1. a-SiO₂ (4.1 OH/nm²), Cl atom (bonded to Al; accepting an H bond from O) of intact adsorbed AlMe2Cl, coverage 0.69 × 10¹⁴ cm⁻²: r2SCAN ΔSCF on r2SCAN+rVV10 geometries (remark: its lab check passed, but had no case like this; one small patch, and a learned potential made the glass; the surface is metastable, as it has a lower form) BE(Cl 2p3/2) relative to E_vac of the surface prior to adsorption (single-line experimental calibration) 204.29 eV
2. Ir(111), with a quarter layer of O in fcc hollows (2×2), Cl atom (in a molecule with no bond to the surface; bonded to 2 F) of intact adsorbed ClF3, coverage 0.98 per nm²: r2SCAN ΔSCF on r2SCAN+rVV10 geometries (remark: its lab check passed, but had no case like this; partly dissociated, with a bond stretched by over 18%; at best metastable, as a reacted form is lower; a charge-transfer final state, so the main line may lie higher) Fermi-referenced Cl 2p3/2 XPS binding energy calibrated to a single measured peak 201.12 eV
3. Mo(110), with half a layer of O in threefold hollows (2×1), Cl atom (in CH3AlCl; bonded to Al, and to Mo of the surface) of reacted AlMe2Cl (split into CH3AlCl (on Mo and O) and CH3 (on Mo)), coverage 0.89 per nm²: RPBE ΔSCF on r2SCAN+rVV10 geometries (remark: its lab check passed, but had no case like this; other products may be lower) Fermi-referenced Cl 2p3/2 XPS binding energy calibrated to a single measured peak 199.33 eV
4. SiO₂ layer on the (001) surface of silicon, added Cl atom (bonded to 1 Si at 2.02 Å; 4.0 Å into the amorphous SiO2 from the interface) at an O dangling bond (backed by one Si) with Cl in place of the O (charge 0; 4.0 Å into the amorphous SiO2 from the interface) in a stack: r2SCAN ΔSCF on HSE06 geometries (remark: atoms' shifts narrowly missed their lab check; one small model of the interface) Cl 2p3/2 binding energy relative to the Si valence band maximum, calibrated to one experimental peak 199.85 eV
5. adsorbate-free Si(100) with buckled Si-Si dimers in a p(2×2) arrangement, Cl atom (bonded to Si of the surface) of reacted HCl (split into Cl (on Si) and H (on Si)), coverage 0.85 × 10¹⁴ cm⁻²: PBEsol ΔSCF on r2SCAN+rVV10 geometries (remark: other products may be lower) BE(Cl 2p3/2) relative to E_vac of the surface prior to adsorption (single-line experimental calibration) 203.96 eV
6. pristine NiAl(110), Cl atom (bonded to Al and 2 Ni of the surface) of reacted SiCl4 (split into Cl3Si (on Al and Ni) and Cl (on Al and Ni)), coverage 1.08 × 10¹⁴ cm⁻²: r2SCAN ΔSCF on r2SCAN+rVV10 geometries (remark: its lab check passed, but had no case like this; other products may be lower) Fermi-referenced Cl 2p3/2 XPS binding energy calibrated to a single measured peak 198.88 eV
7. pristine CoSi₂(111) terminated by a complete Si–Co–Si triple layer, Cl atom (bonded to Si and Co of the surface) of reacted SiH2Cl2 (split into ClH2Si (on Co and Si) and Cl (on Co and Si)), coverage 0.91 × 10¹⁴ cm⁻²: PBEsol ΔSCF on r2SCAN+rVV10 geometries (remark: its lab check passed, but had no case like this; other products may be lower) Fermi-referenced Cl 2p3/2 XPS binding energy calibrated to a single measured peak 198.86 eV
8. clean (0001) face of Al₂O₃ in the alpha phase, Cl atom (bonded to Hf) of intact adsorbed HfCl4, coverage 0.73 × 10¹⁴ cm⁻²: HSE06 ΔSCF on r2SCAN+rVV10 geometries (remark: its lab check passed, but had no case like this; at best metastable, as a reacted form is lower) BE(Cl 2p3/2) relative to E_vac of the surface prior to adsorption (single-line experimental calibration) 203.31 eV
9. pristine (001) facet of C54-type TiSi₂, Cl atom (in Cl2HSi; bonded to Si, and to Ti of the surface; one of 2 alike) of reacted SiHCl3 (split into Cl2HSi (on Si and Ti) and Cl (on Ti)), coverage 0.64 × 10¹⁴ cm⁻²: PBEsol ΔSCF on r2SCAN+rVV10 geometries (remark: its lab check passed, but had no case like this; the thin slab distorts; the surface is metastable, as it has a lower form; other products may be lower) Fermi-referenced Cl 2p3/2 XPS binding energy calibrated to a single measured peak 200.15 eV
10. bare Ru(0001) surface, Cl atom (bonded to Si, and to Ru of the surface) of intact adsorbed SiCl2, coverage 0.99 × 10¹⁴ cm⁻²: r2SCAN ΔSCF on r2SCAN+rVV10 geometries (remark: its lab check passed, but had no case like this; at best metastable, as a reacted form is lower) Fermi-referenced Cl 2p3/2 XPS binding energy calibrated to a single measured peak 198.73 eV
11. amorphous HfO2 with 6.7 OH per nm², Cl atom (bonded to Si, and to Hf of the surface) of intact adsorbed SiMe3Cl, coverage 0.84 per nm²: r2SCAN ΔSCF on r2SCAN+rVV10 geometries (remark: its lab check passed, but had no case like this; one small patch, and a learned potential made the glass) BE(Cl 2p3/2) relative to E_vac of the surface prior to adsorption (single-line experimental calibration) 204.66 eV
12. clean NiSi(010) (Pnma setting, b the shortest axis), Cl atom (bonded to Si of the surface) of reacted BCl3 (split into BCl2 (on Ni and Si) and Cl (on Si)), coverage 0.89 × 10¹⁴ cm⁻²: PBEsol ΔSCF on r2SCAN+rVV10 geometries (remark: its lab check passed, but had no case like this; the thin slab distorts; the surface is metastable, as it has a lower form; other products may be lower) Fermi-referenced Cl 2p3/2 XPS binding energy calibrated to a single measured peak 198.49 eV
13. bare, distorted (100) surface of cubic TaN, Cl atom (bonded to Mo, and to Ta of the surface; one of 2 alike) of intact adsorbed MoO2Cl2, coverage 0.65 × 10¹⁴ cm⁻²: PBEsol ΔSCF on r2SCAN+rVV10 geometries (remark: its lab check passed, but had no case like this; the thin slab distorts; the surface is metastable, as it has a lower form; the slab is probably too thin, so it may be 0.4 eV off) Fermi-referenced Cl 2p3/2 XPS binding energy calibrated to a single measured peak 199.23 eV
14. pristine TiN(100), Cl atom (bonded to Ti of the surface) of adsorbed atomic Cl, coverage 0.86 × 10¹⁴ cm⁻²: RPBE ΔSCF on r2SCAN+rVV10 geometries (remark: its lab check passed, but had no case like this) Fermi-referenced Cl 2p3/2 XPS binding energy calibrated to a single measured peak 198.12 eV
15. bare Co(0001) surface, Cl atom (in C3H7ClSi; bonded to Si, and to Co of the surface) of reacted Si(nPr)Cl3 (split into C3H7ClSi (on Co) and 2 × Cl (on Co)), coverage 1.19 × 10¹⁴ cm⁻²: RPBE ΔSCF on r2SCAN+rVV10 geometries (remark: its lab check passed, but had no case like this; other products may be lower) Fermi-referenced Cl 2p3/2 XPS binding energy calibrated to a single measured peak 198.79 eV
16. β-Si₃N₄(101̄0) surface with 4.5 NH₂ and 4.5 NH groups per nm², Cl atom (bonded to Hf; one of 4 alike) of intact adsorbed HfCl4, coverage 0.76 × 10¹⁴ cm⁻²: r2SCAN ΔSCF on r2SCAN+rVV10 geometries (remark: its lab check passed, but had no case like this) BE(Cl 2p3/2) relative to E_vac of the surface prior to adsorption (single-line experimental calibration) 202.62 eV
17. AlN(101̄0) fully covered with Al-OH and N-H groups (one OH per top Al, one H per top N), Cl atom (in Cl3Si; bonded to Si; one of 3 alike) of reacted SiCl4 (split into Cl3Si (on O) and Cl (with no bond to the surface)), coverage 1.08 × 10¹⁴ cm⁻²: PBEsol ΔSCF on r2SCAN+rVV10 geometries (remark: its lab check passed, but had no case like this; the surface is metastable, as it has a lower form; other products may be lower) BE(Cl 2p3/2) relative to E_vac of the surface prior to adsorption (single-line experimental calibration) 204.47 eV
18. a-InGaZnO₄ (6.9 OH/nm²), Cl atom (bonded to B, and to Zn of the surface) of intact adsorbed BCl3, coverage 0.86 × 10¹⁴ cm⁻²: PBEsol ΔSCF on r2SCAN+rVV10 geometries (remark: its lab check passed, but had no case like this; one small patch, and a learned potential made the glass; the surface is metastable, as it has a lower form; a bond of the surface opens) BE(Cl 2p3/2) relative to E_vac of the surface prior to adsorption (single-line experimental calibration) 203.94 eV
19. pristine RuAl(110), Cl atom (bonded to W, and to Al and Ru of the surface) of intact adsorbed WOCl4, coverage 1.00 × 10¹⁴ cm⁻²: PBEsol ΔSCF on r2SCAN+rVV10 geometries (remark: its lab check passed, but had no case like this; at best metastable, as a reacted form is lower) Fermi-referenced Cl 2p3/2 XPS binding energy calibrated to a single measured peak 198.64 eV
20. bare Rh(111) surface, Cl atom (bonded to 3 Rh of the surface) of reacted SiMeCl3 (split into CH3Cl2Si (on Rh) and Cl (on Rh)), coverage 1.01 × 10¹⁴ cm⁻²: RPBE ΔSCF on r2SCAN+rVV10 geometries (remark: its lab check passed, but had no case like this; other products may be lower) Fermi-referenced Cl 2p3/2 XPS binding energy calibrated to a single measured peak 198.72 eV
21. adsorbate-free Ge(100) with buckled Ge-Ge dimers in a p(2×2) arrangement, Cl atom (bonded to Ge of the surface) of the adsorbed product of the step HfCl4 → HfCl3* + Cl*, coverage 0.78 × 10¹⁴ cm⁻²: PBEsol ΔSCF on r2SCAN+rVV10 geometries (remark: its lab check passed, but had no case like this; the product may have lower forms) BE(Cl 2p3/2) relative to E_vac of the surface prior to adsorption (single-line experimental calibration) 202.92 eV
22. bare (010) β-Ga₂O₃, Cl atom (bonded to 2 Ga of the surface) of the adsorbed product of the step HfCl4 → HfCl3* + Cl*, coverage 0.73 × 10¹⁴ cm⁻²: r2SCAN ΔSCF on r2SCAN+rVV10 geometries (remark: its lab check passed, but had no case like this; the surface is metastable, as it has a lower form; the product may have lower forms) BE(Cl 2p3/2) relative to E_vac of the surface prior to adsorption (single-line experimental calibration) 205.39 eV
23. pristine GaAs(110), Cl atom (bonded to Ga of the surface) of reacted HCl (split into Cl (on Ga) and H (on As)), coverage 0.74 × 10¹⁴ cm⁻²: PBEsol ΔSCF on r2SCAN+rVV10 geometries (remark: its lab check passed, but had no case like this; other products may be lower) BE(Cl 2p3/2) relative to E_vac of the surface prior to adsorption (single-line experimental calibration) 202.69 eV
24. bare W(110) surface, Cl atom (bonded to 3 W of the surface; one of 2 alike) of the adsorbed product of the step MoCl4* → MoCl3* + Cl* (earlier: MoCl5 dissociates at its bond to Cl), coverage 0.88 × 10¹⁴ cm⁻²: PBEsol ΔSCF on r2SCAN+rVV10 geometries (remark: its lab check passed, but had no case like this; the product may have lower forms) Fermi-referenced Cl 2p3/2 XPS binding energy calibrated to a single measured peak 199.55 eV